Simulation summary

r²SCAN+rVV10 run on layered hexagonal AlN co-doped with 8.33 cat% In and 8.33 cat% La, held flat, stress-free, one quasi-random Al40In4La4N48 cell (remark: not checked against measurements) finished: E − E_wz = 310.8 meV per formula unit
r²SCAN+rVV10 run on cubic zinc-blende AlN with 8.33% of the cations substituted by In and 8.33% by Gd, stress-free, one quasi-random Al40In4Gd4N48 cell (remark: not checked against measurements) finished: E − E_wz = 49.6 meV per formula unit
DFT-PBEsol run on layered hexagonal (held flat) GaN with As on 4.17% of the anion sites, stress-free, Ga48N46As2 cell (remark: not checked against measurements) finished: E − E_wz = 491.0 meV per formula unit
DFT-PBEsol run on (Mg, Si)-codoped Al0.67Sc0.33N in the rocksalt structure (8.33% and 8.33% of cation sites, respectively), stress-free, one quasi-random Al24Sc16Si4Mg4N48 cell (remark: the same calculation in r2SCAN+rVV10 missed its lab check) finished: E − E_wz = 54.2 meV per formula unit
r²SCAN+rVV10 run on layered hexagonal Al0.67Sc0.33N co-doped with 4.17 cat% Zn and 4.17 cat% Si, held flat, stress-free, one quasi-random Al28Sc16Si2Zn2N48 cell (remark: not checked against measurements) finished: E − E_wz = 84.4 meV per formula unit
DFT-PBEsol run on (Li, Hf)-codoped AlN in the rocksalt structure (2.08% and 4.17% of cation sites, respectively), stress-free, one quasi-random Al45Hf2LiN48 cell (remark: the same calculation in r2SCAN+rVV10 missed its lab check) finished: E − E_wz = 172.1 meV per formula unit
DFT (LDA) run on (Be, Si)-codoped AlN in the rocksalt structure (4.17% and 4.17% of cation sites, respectively), stress-free, one quasi-random Al44Be2Si2N48 cell (remark: the same calculation in r2SCAN+rVV10 missed its lab check) finished: E − E_wz = 241.9 meV per formula unit
DFT-PBEsol run on (Na, Y)-codoped ZnO in the rocksalt structure (4.17% and 4.17% of cation sites, respectively), stress-free, one quasi-random Zn44Na2Y2O48 cell (remark: the same calculation in r2SCAN+rVV10 missed its lab check) finished: E − E_wz = 168.7 meV per formula unit